DFT results

Crystal & Case & Functional & Remark & Mean length of the stretching bonds [Å] \\
\hline
amorphous SiO$_{2}$ with a surface OH density of 4.1 nm⁻² & band of the antisymmetric Si-Cl stretch of Cl bonded to Si (one mode per cell) at the reacting site before the step O-SiHCl2* + H2O → O-SiHCl(OH)* + HCl (earlier: SiHCl3 binds at O-H and loses Cl as HCl), 1.5 nm² cell & PBEsol & one small patch, and a learned potential made the glass & 2.041 \\